At the LC-ωPBE-D3(BJ)/SMD//B3LYP-D4 level, the aqueous cleavage of the Hf-O bond of Hf(OH)3-OY(OH)2(H2O) (a cluster model of doped or mixed HfO2) by H2O2 (keeping its O-O bond) (3 further explicit waters, etchant at 1 mol/L, a path on which the metal first binds the new group) (remark: this method missed its lab check; includes the metal's uptake of water; the metal may hold too few waters; forms with a further bridge, which can be much lower, were left out) shows a free energy of the pre-reaction complex with respect to the isolated reactants at 25 °C of -104.6 kJ/mol, an activation free energy ΔG‡ from the isolated reactants to TS1 at 25 °C (H transfer with formation of the Hf-O bond) of -87.1 kJ/mol, a Gibbs energy change at 25 °C from the separated reactants to the first intermediate (bond uncleaved, metal bearing a new group other than water) of -124.3 kJ/mol, a ΔG(separated reactants → TS2) at 25 °C with 2 H transfers in TS2 of -111.3 kJ/mol, a G_rel of intermediate 2 after coordination of a new non-water ligand to the metal and before bond cleavage (25 °C, reference: separated reactants) of -131.5 kJ/mol and a Gibbs free energy of TS3 (Hf-O bond cleavage) relative to the separated reactants at 25 °C of -70.4 kJ/mol.
At the r2SCAN-D4/SMD//B3LYP-D4 level, the aqueous cleavage of the Si-O bond of Si(OH)2-O in the ring Si(OH)2O(SiH2O)3 (a cluster model of SiO2) by HF with HCl (associative reaction path, 1 M etchant as a preformed complex, 3 added explicit waters) (remark: this method missed its lab check) shows a free energy of the pre-reaction complex with respect to the isolated reactants at 25 °C of 18.0 kJ/mol, a first transition-state Gibbs energy referenced to infinitely separated reactants (silicon–fluorine bond formation and 3 hydrogen transfers, 25 °C) of 50.5 kJ/mol, a ΔG for forming the first intermediate, an adduct, from the separate reactants at 25 °C of 18.6 kJ/mol, a G(TS2) − G(separated reactants) for H transfer at 25 °C of 52.5 kJ/mol, a Gibbs free energy change from the separated reactants to the second intermediate, an adduct, at 25 °C of 44.2 kJ/mol and a ΔG(INT3, adduct) vs. separated reactants at 25 °C of 43.6 kJ/mol.